Relaxed structures from a DFT study of the reaction O-SiH2Me* + O3 → O-SiHMe(OOOH)* (oxidant's insertion; following O-H* + SiH3Me → O-SiH2Me* + H2; the grafted Si is bonded to one O of the surface) on α-cristobalite SiO2(101) with 4.9 single silanols per nm²

They can include metastable forms and reference structures, such as a clean host or a free molecule. Learned potentials proposed many of the starting structures, and made any amorphous part.

A slab (CH20O64Si33), relaxed in r2SCAN+rVV10 with the first 40 atoms held:
118
Lattice="12.8567 0 0 -2.0524 12.6918 0 0 0 25" pbc="T T F"
H 7.08 2.814 6
H 3.353 5.987 6
H -0.375 9.16 6
H 8.755 12.333 6
H 1.73 0.184 6.474
H 10.859 3.357 6.474
H 7.132 6.53 6.474
H 3.405 9.703 6.474
O 5.86 1.102 7.332
O 2.133 4.275 7.332
O 11.262 7.448 7.332
O 7.535 10.621 7.332
Si 6.589 2.542 7.355
Si 2.862 5.715 7.355
Si -0.866 8.888 7.355
Si 8.264 12.061 7.355
Si 2.254 0.295 7.843
O 9.267 0.518 7.774
Si 11.383 3.467 7.843
O 5.539 3.691 7.774
Si 7.656 6.64 7.843
O 1.812 6.864 7.774
Si 3.929 9.813 7.843
O 10.941 10.037 7.774
O 0 2.816 7.898
O 9.129 5.989 7.898
O 5.402 9.162 7.898
O 1.675 12.335 7.898
Si 5.232 0.017 8.345
O 2.383 1.84 8.29
Si 1.505 3.19 8.345
O 11.512 5.013 8.29
Si 10.634 6.363 8.345
O 7.785 8.186 8.29
Si 6.907 9.536 8.345
O 4.058 11.358 8.29
O 7.806 2.577 8.414
O 4.078 5.75 8.414
O 0.351 8.923 8.414
O 9.481 12.096 8.414
Si 10.774 11.237 8.849
Si 9.107 1.719 8.853
O 10.408 2.676 8.862
Si 5.379 4.894 8.852
O 6.681 5.849 8.863
Si 1.65 8.065 8.853
O 2.952 9.021 8.864
O -0.774 12.187 8.866
O 5.248 0.631 9.84
O 1.53 3.82 9.83
O 10.667 7.009 9.82
O 6.931 10.18 9.821
O 10.523 10.661 10.335
O 8.927 1.149 10.352
O 5.194 4.328 10.355
O 1.464 7.491 10.354
O 0.104 2.13 11.248
O 9.218 5.327 11.215
O 5.463 8.523 11.228
Si 4.603 0.4 11.301
Si 0.869 3.557 11.273
Si 9.994 6.748 11.256
Si 6.26 9.935 11.261
O 1.733 11.692 11.285
O 3.607 1.627 11.639
O -0.157 4.758 11.612
O 8.964 7.942 11.594
O 5.251 11.144 11.604
Si 9.406 1.358 11.887
Si 5.68 4.547 11.885
Si 1.93 7.696 11.892
Si 11.038 10.83 11.858
O -0.351 10.179 11.991
O 10.876 0.74 12.13
O 7.15 3.935 12.13
O 3.406 7.099 12.143
O 9.529 2.924 12.266
O 5.793 6.114 12.263
O 2.027 9.258 12.291
O -1.67 12.387 12.266
O 5.761 0.402 12.429
Si 12.428 1.087 12.378
O 2.027 3.587 12.404
Si 8.699 4.302 12.366
O 11.153 6.761 12.385
Si 4.952 7.487 12.371
O 7.422 9.933 12.387
Si 1.16 10.62 12.355
Si -0.387 5.894 12.746
Si 8.733 9.059 12.746
O 8.347 0.591 12.83
Si 3.369 2.764 12.769
O 4.631 3.771 12.84
O 0.885 6.89 12.834
O 10.011 10.047 12.834
Si 5.05 12.25 12.777
O -0.2 1.764 13.844
O 8.923 5.009 13.82
O 5.172 8.188 13.83
O 1.262 11.29 13.811
H 0.694 1.692 14.204
O 3.038 2.098 14.217
H 9.822 4.955 14.172
O -0.739 5.188 14.171
H 6.078 8.159 14.171
O 8.379 8.326 14.156
H 4.985 10.572 14.242
O 4.858 11.526 14.212
H -0.354 4.322 14.345
H 8.712 7.43 14.283
H 3.674 1.484 14.594
H 1.494 8.513 15.304
H 3.103 9.238 15.317
Si 1.329 10.964 15.424
C 2.101 9.31 15.742
H -0.058 11.007 15.953
H 2.098 12.077 16.038
H 2.172 9.121 16.816

A slab (CH20O64Si33), relaxed in r2SCAN+rVV10 with the first 40 atoms held:
118
Lattice="12.8567 0 0 -2.0524 12.6918 0 0 0 25" pbc="T T F"
H 7.08 2.814 6
H 3.353 5.987 6
H -0.375 9.16 6
H 8.755 12.333 6
H 1.73 0.184 6.474
H 10.859 3.357 6.474
H 7.132 6.53 6.474
H 3.405 9.703 6.474
O 5.86 1.102 7.332
O 2.133 4.275 7.332
O 11.262 7.448 7.332
O 7.535 10.621 7.332
Si 6.589 2.542 7.355
Si 2.862 5.715 7.355
Si -0.866 8.888 7.355
Si 8.264 12.061 7.355
Si 2.254 0.295 7.843
O 9.267 0.518 7.774
Si 11.383 3.467 7.843
O 5.539 3.691 7.774
Si 7.656 6.64 7.843
O 1.812 6.864 7.774
Si 3.929 9.813 7.843
O 10.941 10.037 7.774
O 0 2.816 7.898
O 9.129 5.989 7.898
O 5.402 9.162 7.898
O 1.675 12.335 7.898
Si 5.232 0.017 8.345
O 2.383 1.84 8.29
Si 1.505 3.19 8.345
O 11.512 5.013 8.29
Si 10.634 6.363 8.345
O 7.785 8.186 8.29
Si 6.907 9.536 8.345
O 4.058 11.358 8.29
O 7.806 2.577 8.414
O 4.078 5.75 8.414
O 0.351 8.923 8.414
O 9.481 12.096 8.414
Si 9.107 1.72 8.852
O 10.408 2.677 8.863
Si 5.379 4.894 8.853
O 6.681 5.848 8.863
Si 1.65 8.064 8.854
O 2.951 9.021 8.864
Si 10.775 11.237 8.85
O -0.774 12.188 8.866
O 5.247 0.624 9.843
O 1.531 3.826 9.826
O 10.667 7.009 9.82
O 6.929 10.182 9.821
O 10.534 10.667 10.341
O 8.927 1.155 10.354
O 5.194 4.331 10.356
O 1.458 7.488 10.352
O 0.104 2.133 11.237
O 9.209 5.334 11.214
O 5.454 8.525 11.221
Si 4.599 0.402 11.303
Si 0.863 3.564 11.265
Si 9.99 6.752 11.255
Si 6.254 9.935 11.259
O 1.721 11.7 11.309
O 3.609 1.638 11.632
O -0.171 4.759 11.6
O 8.964 7.951 11.588
O 5.245 11.147 11.602
Si 9.401 1.368 11.89
Si 5.673 4.555 11.888
Si 1.923 7.687 11.892
Si 11.034 10.84 11.869
O -0.355 10.194 12.027
O 10.873 0.755 12.138
O 7.142 3.94 12.138
O 3.402 7.093 12.136
O 9.52 2.933 12.27
O 5.79 6.122 12.262
O 2.02 9.25 12.288
O -1.678 12.398 12.277
O 5.757 0.404 12.433
Si 12.426 1.102 12.378
O 2.019 3.599 12.396
Si 8.69 4.312 12.368
O 11.146 6.762 12.386
Si 4.944 7.493 12.368
O 7.414 9.934 12.385
Si 1.163 10.616 12.375
Si -0.396 5.888 12.742
Si 8.726 9.063 12.744
O 8.343 0.597 12.831
Si 3.361 2.773 12.759
O 4.62 3.782 12.842
O 0.879 6.88 12.831
O 10 10.057 12.837
Si 5.05 12.252 12.775
O -0.196 1.795 13.837
O 8.917 5.024 13.82
O 5.155 8.2 13.823
O 1.295 11.258 13.847
H 0.708 1.75 14.177
O 3.018 2.092 14.199
H 9.819 4.976 14.167
O -0.747 5.166 14.16
H 6.06 8.186 14.166
O 8.377 8.322 14.151
H 4.874 10.571 14.24
O 4.875 11.535 14.215
H -0.395 4.28 14.303
H 8.692 7.417 14.264
H 3.6 1.395 14.515
H 2.662 9.749 15.391
Si 1.622 10.807 15.402
H 5.118 0.053 15.853
H 0.381 10.254 15.998
C 2.189 12.305 16.335
H 3.451 0.362 16.425
H 2.482 12.029 17.35

A slab (CH20O64Si33), relaxed in r2SCAN+rVV10 with the first 40 atoms held:
118
Lattice="12.8567 0 0 -2.0524 12.6918 0 0 0 25" pbc="T T F"
H 7.08 2.814 6
H 3.353 5.987 6
H -0.375 9.16 6
H 8.755 12.333 6
H 1.73 0.184 6.474
H 10.859 3.357 6.474
H 7.132 6.53 6.474
H 3.405 9.703 6.474
O 5.86 1.102 7.332
O 2.133 4.275 7.332
O 11.262 7.448 7.332
O 7.535 10.621 7.332
Si 6.589 2.542 7.355
Si 2.862 5.715 7.355
Si -0.866 8.888 7.355
Si 8.264 12.061 7.355
Si 2.254 0.294 7.843
O 9.266 0.518 7.774
Si 11.383 3.467 7.843
O 5.539 3.691 7.774
Si 7.656 6.64 7.843
O 1.812 6.864 7.774
Si 3.929 9.813 7.843
O 10.942 10.037 7.774
O 0 2.816 7.898
O 9.129 5.989 7.898
O 5.402 9.162 7.898
O 1.675 12.335 7.898
Si 5.232 0.017 8.345
O 2.383 1.84 8.29
Si 1.505 3.19 8.345
O 11.512 5.013 8.29
Si 10.634 6.363 8.345
O 7.785 8.186 8.29
Si 6.907 9.536 8.345
O 4.058 11.358 8.29
O 7.806 2.577 8.414
O 4.078 5.75 8.414
O 0.351 8.923 8.414
O 9.48 12.096 8.414
Si 10.774 11.238 8.848
Si 9.108 1.72 8.853
O 10.408 2.677 8.863
Si 5.378 4.893 8.854
O 6.681 5.847 8.863
Si 1.649 8.065 8.853
O 2.952 9.02 8.865
O -0.774 12.187 8.866
O 5.253 0.63 9.84
O 1.531 3.825 9.827
O 10.67 7.009 9.82
O 6.927 10.179 9.823
O 10.525 10.66 10.334
O 8.935 1.152 10.354
O 5.193 4.33 10.358
O 1.453 7.491 10.352
O 0.125 2.122 11.246
O 9.227 5.323 11.213
O 5.482 8.51 11.235
Si 4.618 0.394 11.303
Si 0.878 3.556 11.272
Si 10.001 6.744 11.258
Si 6.269 9.927 11.27
O 1.753 11.684 11.294
O 3.615 1.616 11.643
O -0.158 4.746 11.619
O 8.972 7.937 11.599
O 5.255 11.13 11.625
Si 9.418 1.359 11.888
Si 5.683 4.54 11.889
Si 1.934 7.681 11.886
Si 11.049 10.826 11.854
O -0.339 10.175 11.983
O 10.891 0.744 12.129
O 7.156 3.927 12.119
O 3.412 7.079 12.11
O 9.538 2.925 12.27
O 5.796 6.104 12.276
O 2.033 9.24 12.299
O -1.658 12.381 12.269
O 5.779 0.397 12.426
Si 12.444 1.085 12.379
O 2.041 3.594 12.395
Si 8.702 4.299 12.363
O 11.162 6.757 12.386
Si 4.951 7.476 12.371
O 7.439 9.93 12.386
Si 1.173 10.607 12.353
Si -0.383 5.886 12.749
O 8.364 0.59 12.833
Si 3.373 2.756 12.767
O 4.64 3.756 12.845
O 0.894 6.876 12.833
Si 8.746 9.055 12.751
O 10.028 10.042 12.836
Si 5.068 12.249 12.79
O -0.179 1.758 13.845
O 8.918 5.011 13.816
O 5.122 8.177 13.832
O 1.274 11.26 13.825
H 0.727 1.722 14.181
O 3.014 2.085 14.207
H 9.812 4.949 14.179
O -0.736 5.192 14.18
H 6.019 8.195 14.192
O 8.411 8.328 14.167
O 4.921 11.558 14.242
H 8.713 7.419 14.278
H 4.76 10.61 14.278
H -0.335 4.338 14.373
H 3.581 1.38 14.534
H -0.13 8.655 14.854
H -1.226 9.991 15.23
Si 1.143 10.693 15.374
C -0.283 9.517 15.509
H 2.416 10.028 15.745
H 0.958 11.895 16.225
H -0.38 9.143 16.531

A slab (CH20O67Si33), relaxed in r2SCAN+rVV10 with the first 40 atoms held:
121
Lattice="12.8567 0 0 -2.0524 12.6918 0 0 0 25" pbc="T T F"
H 7.08 2.814 6
H 3.353 5.987 6
H -0.375 9.16 6
H 8.755 12.333 6
H 1.73 0.184 6.474
H 10.859 3.357 6.474
H 7.132 6.53 6.474
H 3.405 9.703 6.474
O 5.86 1.102 7.332
O 2.133 4.275 7.332
O 11.262 7.448 7.332
O 7.535 10.621 7.332
Si 6.589 2.542 7.355
Si 2.862 5.715 7.355
Si -0.866 8.888 7.355
Si 8.264 12.061 7.355
Si 2.254 0.294 7.843
O 9.266 0.518 7.774
Si 11.383 3.467 7.843
O 5.539 3.691 7.774
Si 7.656 6.64 7.843
O 1.812 6.864 7.774
Si 3.929 9.813 7.843
O 10.942 10.037 7.774
O 0 2.816 7.898
O 9.129 5.989 7.898
O 5.402 9.162 7.898
O 1.675 12.335 7.898
Si 5.232 0.017 8.345
O 2.383 1.84 8.29
Si 1.505 3.19 8.345
O 11.512 5.013 8.29
Si 10.634 6.363 8.345
O 7.785 8.186 8.29
Si 6.907 9.536 8.345
O 4.058 11.358 8.29
O 7.806 2.577 8.414
O 4.078 5.75 8.414
O 0.351 8.923 8.414
O 9.48 12.096 8.414
Si 10.776 11.239 8.844
Si 9.107 1.718 8.854
O 10.408 2.676 8.863
Si 5.377 4.894 8.855
O 6.681 5.847 8.864
Si 1.648 8.065 8.85
O 2.952 9.019 8.866
O -0.772 12.188 8.866
O 5.251 0.63 9.844
O 1.54 3.839 9.818
O 10.647 7.002 9.827
O 6.961 10.162 9.827
O 1.428 7.492 10.344
O 10.54 10.664 10.331
O 8.938 1.135 10.351
O 5.185 4.337 10.36
O 0.137 2.125 11.216
Si 4.638 0.387 11.316
Si 0.886 3.56 11.259
O 9.249 5.335 11.285
Si 10.018 6.758 11.292
O 5.501 8.515 11.266
Si 6.319 9.913 11.279
O 1.814 11.655 11.316
O -0.155 4.739 11.615
O 5.312 11.134 11.598
O 3.621 1.587 11.682
O 9.003 7.956 11.66
Si 11.093 10.844 11.836
Si 9.445 1.343 11.878
Si 5.694 4.53 11.888
Si 1.954 7.647 11.865
O 3.433 7.03 12.011
O -0.3 10.173 11.955
O 10.921 0.728 12.104
O 7.162 3.895 12.082
O -1.599 12.401 12.24
O 9.552 2.907 12.252
O 5.806 6.087 12.306
O 2.067 9.202 12.307
O 5.816 0.399 12.429
Si 12.471 1.087 12.353
O 2.053 3.588 12.377
Si 8.7 4.274 12.386
O 11.212 6.775 12.384
Si 4.953 7.455 12.368
O 7.472 9.918 12.408
Si 1.211 10.572 12.351
O 8.408 0.56 12.842
Si 3.377 2.757 12.778
O 4.659 3.737 12.848
Si -0.357 5.875 12.754
O 0.941 6.841 12.836
Si 8.81 9.094 12.804
O 10.083 10.093 12.843
Si 5.101 12.235 12.76
O -0.161 1.769 13.818
O 1.289 11.215 13.833
O 8.822 4.895 13.878
O 5.14 8.07 13.858
H 4.984 9.011 14.004
O 4.916 11.393 14.14
H 0.743 1.736 14.161
O 3.001 2.135 14.233
H 9.706 5.088 14.21
O -0.695 5.175 14.183
H -0.398 4.268 14.309
O 8.698 8.47 14.289
H 7.944 7.903 14.475
H 3.656 1.586 14.68
H 4.342 11.77 14.816
H -0.989 9.302 14.903
H 0.529 8.402 15.04
Si 0.889 10.816 15.376
C -0.051 9.227 15.46
O 5.034 0.456 15.562
H 0.126 11.954 15.95
H 2.171 10.72 16.148
H -0.296 8.977 16.494
O 5.072 0.557 16.839
O 3.709 12.4 17.441

A slab (CH20O67Si33), relaxed in r2SCAN+rVV10 with the first 40 atoms held:
121
Lattice="12.8567 0 0 -2.0524 12.6918 0 0 0 25" pbc="T T F"
H 7.08 2.814 6
H 3.353 5.987 6
H -0.375 9.16 6
H 8.755 12.333 6
H 1.73 0.184 6.474
H 10.859 3.357 6.474
H 7.132 6.53 6.474
H 3.405 9.703 6.474
O 5.86 1.102 7.332
O 2.133 4.275 7.332
O 11.262 7.448 7.332
O 7.535 10.621 7.332
Si 6.589 2.542 7.355
Si 2.862 5.715 7.355
Si -0.866 8.888 7.355
Si 8.264 12.061 7.355
Si 2.254 0.294 7.843
O 9.266 0.518 7.774
Si 11.383 3.467 7.843
O 5.539 3.691 7.774
Si 7.656 6.64 7.843
O 1.812 6.864 7.774
Si 3.929 9.813 7.843
O 10.942 10.037 7.774
O 0 2.816 7.898
O 9.129 5.989 7.898
O 5.402 9.162 7.898
O 1.675 12.335 7.898
Si 5.232 0.017 8.345
O 2.383 1.84 8.29
Si 1.505 3.19 8.345
O 11.512 5.013 8.29
Si 10.634 6.363 8.345
O 7.785 8.186 8.29
Si 6.907 9.536 8.345
O 4.058 11.358 8.29
O 7.806 2.577 8.414
O 4.078 5.75 8.414
O 0.351 8.923 8.414
O 9.48 12.096 8.414
Si 10.777 11.239 8.845
Si 9.108 1.719 8.851
O 10.408 2.677 8.864
Si 5.377 4.893 8.854
O 6.681 5.847 8.865
Si 1.648 8.065 8.852
O 2.953 9.018 8.865
O -0.773 12.19 8.865
O 5.25 0.639 9.838
O 1.54 3.838 9.819
O 10.644 7.002 9.827
O 6.944 10.162 9.829
O 8.944 1.137 10.35
O 1.432 7.493 10.347
O 10.55 10.659 10.331
O 5.189 4.328 10.358
O 0.13 2.128 11.219
Si 4.635 0.379 11.307
Si 0.884 3.56 11.26
O 9.235 5.335 11.276
Si 10.01 6.757 11.289
O 5.504 8.496 11.269
Si 6.311 9.9 11.284
O 1.824 11.642 11.293
O -0.152 4.741 11.619
O 5.287 11.105 11.623
O 3.611 1.571 11.681
O 8.996 7.955 11.657
Si 11.1 10.839 11.838
Si 9.451 1.35 11.874
Si 5.694 4.515 11.887
Si 1.952 7.651 11.872
O 3.429 7.025 12.022
O -0.292 10.176 11.969
O 10.921 0.73 12.115
O 7.161 3.879 12.097
O -1.599 12.4 12.234
O 9.555 2.912 12.255
O 5.802 6.069 12.308
O 2.075 9.205 12.309
O 5.824 0.404 12.409
Si 12.474 1.084 12.355
O 2.051 3.576 12.377
Si 8.699 4.278 12.386
O 11.2 6.767 12.383
Si 4.952 7.439 12.372
O 7.471 9.92 12.403
Si 1.223 10.578 12.355
O 8.403 0.568 12.829
Si 3.373 2.742 12.778
O 4.664 3.713 12.848
Si -0.362 5.878 12.756
O 0.931 6.848 12.836
Si 8.808 9.094 12.802
O 10.08 10.09 12.835
Si 5.101 12.234 12.758
O -0.151 1.754 13.825
O 1.323 11.252 13.81
O 8.816 4.909 13.873
O 5.16 8.044 13.864
H 4.935 8.966 14.038
H 0.761 1.756 14.148
O 3.001 2.126 14.236
H 9.7 5.102 14.21
O -0.709 5.177 14.182
O 4.929 11.426 14.159
H -0.388 4.281 14.326
O 8.688 8.473 14.287
H 7.914 7.934 14.477
H 3.709 1.705 14.738
H 4.772 11.949 14.951
O 6.536 2.319 15.074
O 5.723 1.339 15.237
O 7.754 2.057 15.188
H -1.314 10.193 15.209
H -1.374 11.957 15.237
Si 0.953 11.152 15.406
C -0.878 11.084 15.667
H 1.627 9.96 15.982
H 1.537 12.365 16.04
H -1.109 11.057 16.734

A slab (CH20O67Si33), relaxed in r2SCAN+rVV10 with the first 40 atoms held:
121
Lattice="12.8567 0 0 -2.0524 12.6918 0 0 0 25" pbc="T T F"
H 7.08 2.814 6
H 3.353 5.987 6
H -0.375 9.16 6
H 8.755 12.333 6
H 1.73 0.184 6.474
H 10.859 3.357 6.474
H 7.132 6.53 6.474
H 3.405 9.703 6.474
O 5.86 1.102 7.332
O 2.133 4.275 7.332
O 11.262 7.448 7.332
O 7.535 10.621 7.332
Si 6.589 2.542 7.355
Si 2.862 5.715 7.355
Si -0.866 8.888 7.355
Si 8.264 12.061 7.355
Si 2.254 0.294 7.843
O 9.266 0.518 7.774
Si 11.383 3.467 7.843
O 5.539 3.691 7.774
Si 7.656 6.64 7.843
O 1.812 6.864 7.774
Si 3.929 9.813 7.843
O 10.942 10.037 7.774
O 0 2.816 7.898
O 9.129 5.989 7.898
O 5.402 9.162 7.898
O 1.675 12.335 7.898
Si 5.232 0.017 8.345
O 2.383 1.84 8.29
Si 1.505 3.19 8.345
O 11.512 5.013 8.29
Si 10.634 6.363 8.345
O 7.785 8.186 8.29
Si 6.907 9.536 8.345
O 4.058 11.358 8.29
O 7.806 2.577 8.414
O 4.078 5.75 8.414
O 0.351 8.923 8.414
O 9.48 12.096 8.414
Si 10.777 11.239 8.846
Si 9.108 1.72 8.851
O 10.408 2.676 8.864
Si 5.378 4.894 8.854
O 6.681 5.847 8.864
Si 1.647 8.064 8.851
O 2.953 9.018 8.866
O -0.773 12.19 8.865
O 5.252 0.637 9.839
O 1.546 3.832 9.822
O 10.648 7.002 9.827
O 6.945 10.161 9.83
O 8.934 1.139 10.349
O 1.426 7.488 10.343
O 10.547 10.662 10.333
O 5.19 4.333 10.36
O 0.136 2.118 11.216
Si 4.638 0.378 11.308
Si 0.893 3.548 11.263
O 9.244 5.323 11.265
Si 10.016 6.748 11.288
O 5.509 8.488 11.264
Si 6.316 9.892 11.285
O 1.825 11.641 11.295
O -0.143 4.731 11.618
O 5.288 11.091 11.633
O 3.615 1.569 11.683
O 8.999 7.941 11.661
Si 11.101 10.836 11.841
Si 9.45 1.344 11.871
Si 5.696 4.517 11.889
Si 1.951 7.644 11.865
O 3.428 7.015 12.008
O -0.291 10.171 11.955
O 10.921 0.722 12.093
O 7.164 3.884 12.095
O -1.599 12.394 12.244
O 9.554 2.904 12.262
O 5.8 6.07 12.321
O 2.077 9.198 12.301
Si 1.223 10.57 12.349
O 5.829 0.4 12.409
Si 12.471 1.077 12.351
O 2.056 3.563 12.386
Si 8.705 4.275 12.382
O 11.205 6.752 12.383
Si 4.946 7.439 12.368
O 7.474 9.904 12.407
O 8.409 0.556 12.828
Si 3.382 2.735 12.786
O 4.67 3.71 12.848
Si -0.356 5.866 12.756
O 0.933 6.844 12.836
Si 8.815 9.082 12.805
O 10.083 10.081 12.835
Si 5.102 12.227 12.759
O -0.178 1.762 13.817
O 1.315 11.232 13.812
O 8.826 4.92 13.863
O 5.123 8.062 13.858
H 4.992 9.008 13.992
H 0.704 1.677 14.203
O 3.041 2.119 14.25
H 9.71 5.103 14.202
O -0.691 5.162 14.183
O 4.92 11.425 14.165
H -0.39 4.255 14.309
O 8.698 8.458 14.289
H 7.96 7.868 14.465
H 3.771 1.731 14.745
H 4.77 11.954 14.954
O 7.763 2.091 15.123
O 6.538 2.333 15.052
O 5.746 1.35 15.282
H 1.271 8.448 15.288
Si 1.198 10.909 15.419
H 2.889 9.114 15.523
C 1.842 9.217 15.813
H -0.223 11.053 15.825
H 1.993 11.958 16.113
H 1.767 9.017 16.884

A slab (CH20O67Si33), relaxed in r2SCAN+rVV10 with the first 40 atoms held:
121
Lattice="12.8567 0 0 -2.0524 12.6918 0 0 0 25" pbc="T T F"
H 7.08 2.814 6
H 3.353 5.987 6
H -0.375 9.16 6
H 8.755 12.333 6
H 1.73 0.184 6.474
H 10.859 3.357 6.474
H 7.132 6.53 6.474
H 3.405 9.703 6.474
O 5.86 1.102 7.332
O 2.133 4.275 7.332
O 11.262 7.448 7.332
O 7.535 10.621 7.332
Si 6.589 2.542 7.355
Si 2.862 5.715 7.355
Si -0.866 8.888 7.355
Si 8.264 12.061 7.355
Si 2.254 0.294 7.843
O 9.266 0.518 7.774
Si 11.383 3.467 7.843
O 5.539 3.691 7.774
Si 7.656 6.64 7.843
O 1.812 6.864 7.774
Si 3.929 9.813 7.843
O 10.942 10.037 7.774
O 0 2.816 7.898
O 9.129 5.989 7.898
O 5.402 9.162 7.898
O 1.675 12.335 7.898
Si 5.232 0.017 8.345
O 2.383 1.84 8.29
Si 1.505 3.19 8.345
O 11.512 5.013 8.29
Si 10.634 6.363 8.345
O 7.785 8.186 8.29
Si 6.907 9.536 8.345
O 4.058 11.358 8.29
O 7.806 2.577 8.414
O 4.078 5.75 8.414
O 0.351 8.923 8.414
O 9.48 12.096 8.414
Si 10.775 11.238 8.848
Si 9.108 1.72 8.852
O 10.408 2.677 8.863
Si 5.379 4.893 8.854
O 6.68 5.848 8.863
Si 1.649 8.065 8.852
O 2.952 9.02 8.865
O -0.774 12.187 8.867
O 5.239 0.628 9.842
O 1.534 3.831 9.823
O 10.672 7.008 9.82
O 6.929 10.178 9.824
O 1.45 7.488 10.349
O 10.524 10.659 10.333
O 8.941 1.152 10.354
O 5.201 4.327 10.357
O 0.14 2.116 11.238
O 9.225 5.323 11.215
O 5.486 8.509 11.238
Si 4.616 0.399 11.315
Si 0.883 3.555 11.268
Si 10.005 6.741 11.258
Si 6.277 9.922 11.274
O 1.759 11.684 11.323
O -0.163 4.738 11.613
O 8.978 7.936 11.6
O 5.263 11.123 11.636
O 3.622 1.621 11.671
Si 11.056 10.822 11.85
Si 9.436 1.363 11.884
Si 5.689 4.541 11.888
Si 1.937 7.672 11.881
O -0.335 10.164 11.974
O 10.908 0.748 12.124
O 7.159 3.922 12.129
O 3.415 7.068 12.095
O 9.549 2.928 12.267
O 5.81 6.107 12.268
O 2.038 9.23 12.299
O -1.645 12.375 12.267
O 5.799 0.401 12.416
Si 12.462 1.083 12.376
O 2.044 3.6 12.389
Si 8.706 4.298 12.366
O 11.165 6.752 12.386
Si 4.951 7.47 12.367
O 7.447 9.925 12.39
Si 1.173 10.595 12.366
Si -0.38 5.876 12.745
O 8.387 0.59 12.832
Si 3.375 2.771 12.789
O 4.641 3.775 12.848
O 0.901 6.862 12.828
Si 8.756 9.052 12.753
O 10.035 10.042 12.837
Si 5.088 12.258 12.782
O -0.157 1.759 13.839
O 8.927 5.009 13.819
O 5.103 8.161 13.834
O 1.258 11.227 13.845
H 0.747 1.717 14.181
O 3.003 2.136 14.234
H 9.827 4.956 14.17
O -0.733 5.179 14.175
H 5.998 8.21 14.193
O 8.432 8.325 14.172
H 8.713 7.407 14.269
H 4.659 10.688 14.319
O 4.955 11.602 14.256
H -0.337 4.321 14.36
H 3.661 1.604 14.704
O 6.286 1.979 14.879
H 0.179 8.461 14.888
H -1.188 9.583 14.967
C -0.232 9.321 15.424
Si 0.953 10.747 15.396
O 6.092 1.186 15.833
O 4.916 0.724 15.976
H 2.248 10.375 16.02
H 0.399 11.927 16.104
H -0.424 9.009 16.454

A slab (CH20O64Si33), relaxed in r2SCAN+rVV10 with the first 40 atoms held:
118
Lattice="12.8567 0 0 -2.0524 12.6918 0 0 0 25" pbc="T T F"
H 7.08 2.814 6
H 3.353 5.987 6
H -0.375 9.16 6
H 8.755 12.333 6
H 1.73 0.184 6.474
H 10.859 3.357 6.474
H 7.132 6.53 6.474
H 3.405 9.703 6.474
O 5.86 1.102 7.332
O 2.133 4.275 7.332
O 11.262 7.448 7.332
O 7.535 10.621 7.332
Si 6.589 2.542 7.355
Si 2.862 5.715 7.355
Si -0.866 8.888 7.355
Si 8.264 12.061 7.355
Si 2.254 0.294 7.843
O 9.266 0.518 7.774
Si 11.383 3.467 7.843
O 5.539 3.691 7.774
Si 7.656 6.64 7.843
O 1.812 6.864 7.774
Si 3.929 9.813 7.843
O 10.942 10.037 7.774
O 0 2.816 7.898
O 9.129 5.989 7.898
O 5.402 9.162 7.898
O 1.675 12.335 7.898
Si 5.232 0.017 8.345
O 2.383 1.84 8.29
Si 1.505 3.19 8.345
O 11.512 5.013 8.29
Si 10.634 6.363 8.345
O 7.785 8.186 8.29
Si 6.907 9.536 8.345
O 4.058 11.358 8.29
O 7.806 2.577 8.414
O 4.078 5.75 8.414
O 0.351 8.923 8.414
O 9.48 12.096 8.414
Si 10.776 11.238 8.845
Si 9.107 1.719 8.851
O 10.408 2.676 8.864
Si 5.377 4.894 8.855
O 6.681 5.847 8.864
Si 1.647 8.065 8.851
O 2.953 9.017 8.866
O -0.773 12.189 8.865
O 5.265 0.629 9.843
O 1.544 3.832 9.823
O 10.646 7.006 9.825
O 6.949 10.16 9.83
O 8.935 1.137 10.349
O 1.423 7.492 10.344
O 10.54 10.661 10.33
O 5.185 4.336 10.36
O 0.131 2.124 11.218
Si 4.636 0.359 11.303
Si 0.894 3.551 11.267
O 9.243 5.331 11.265
Si 10.013 6.755 11.285
O 5.497 8.497 11.263
Si 6.307 9.9 11.281
O 1.799 11.635 11.266
O -0.137 4.737 11.628
O 5.284 11.109 11.611
O 3.625 1.563 11.672
O 8.993 7.948 11.657
Si 11.088 10.838 11.839
Si 9.449 1.35 11.87
Si 5.69 4.52 11.89
Si 1.946 7.651 11.867
O 3.421 7.022 12.011
O -0.308 10.162 11.958
O 10.919 0.725 12.1
O 7.163 3.895 12.084
O -1.601 12.397 12.235
O 9.554 2.911 12.252
O 5.792 6.075 12.319
O 2.068 9.207 12.301
Si 1.206 10.574 12.335
O 5.8 0.347 12.432
Si 12.47 1.081 12.352
O 2.058 3.558 12.389
Si 8.701 4.279 12.378
O 11.203 6.763 12.379
Si 4.94 7.444 12.368
O 7.459 9.909 12.411
O 8.408 0.566 12.834
Si 3.386 2.725 12.775
O 4.661 3.713 12.842
Si -0.36 5.877 12.759
O 0.929 6.854 12.841
Si 8.804 9.086 12.802
O 10.063 10.097 12.836
Si 5.11 12.231 12.76
O -0.173 1.757 13.82
O 1.301 11.259 13.788
O 8.834 4.917 13.862
O 5.117 8.071 13.856
H 4.996 9.019 13.978
H 0.722 1.703 14.181
O 3.029 2.08 14.229
H 9.724 5.079 14.198
O -0.709 5.183 14.188
O 4.962 11.444 14.184
H -0.382 4.29 14.337
O 8.691 8.459 14.286
H 8.026 7.781 14.434
H 3.639 1.439 14.603
H 5.53 11.726 14.903
H 1.259 8.49 15.308
Si 1.213 10.947 15.401
H 2.895 9.138 15.458
C 1.864 9.259 15.795
H -0.203 11.085 15.826
H 2.006 12.02 16.061
H 1.834 9.076 16.871
